First-principles data

r²SCAN predicts that Ba2Ga3Sn (#25) has a stiffness coefficient c44 of 28.0 GPa, a stiffness coefficient c55 of 38.8 GPa and a stiffness coefficient c66 of 29.0 GPa.
r²SCAN predicts that CrNiAl12 (#38) has a stiffness coefficient c44 of 61.7 GPa, a stiffness coefficient c55 of 60.5 GPa and a stiffness coefficient c66 of 34.4 GPa.
r²SCAN predicts that SrMg2Al9 (#166) has a stiffness coefficient c11 of 88.5 GPa, a stiffness coefficient c12 of 56.6 GPa, a stiffness coefficient c13 of 44.1 GPa, a stiffness coefficient c33 of 120 GPa, a stiffness coefficient c44 of 28.0 GPa and a stiffness coefficient c14 of -1.2 GPa.
r2SCAN+U+rVV10 predicts that albertiniite (FeSO3·3H2O) has a stiffness coefficient c46 of -1.8 GPa.
r²SCAN gives Y3Mg4Pd4 (Immm) a stiffness coefficient c44 of 16.0 GPa, a stiffness coefficient c55 of 20.3 GPa and a stiffness coefficient c66 of 43.7 GPa.
r²SCAN gives Hf3Cu4Si6 (#139) a stiffness coefficient c11 of 264 GPa, a stiffness coefficient c12 of 91.8 GPa, a stiffness coefficient c13 of 101 GPa, a stiffness coefficient c33 of 210 GPa, a stiffness coefficient c44 of 111 GPa and a stiffness coefficient c66 of 113 GPa.
r²SCAN predicts that La8CoRuPt2 (#10) has a stiffness coefficient c44 of 4.1 GPa, a stiffness coefficient c55 of 15.6 GPa, a stiffness coefficient c66 of 20.2 GPa, a stiffness coefficient c15 of -8.4 GPa, a stiffness coefficient c25 of 0.9 GPa and a stiffness coefficient c35 of 0.8 GPa.
r²SCAN predicts that Zn2Ga2Sn (#139) has a stiffness coefficient c11 of 90.8 GPa, a stiffness coefficient c12 of 50.9 GPa, a stiffness coefficient c13 of 43.8 GPa, a stiffness coefficient c33 of 121 GPa, a stiffness coefficient c44 of 14.8 GPa and a stiffness coefficient c66 of 12.8 GPa.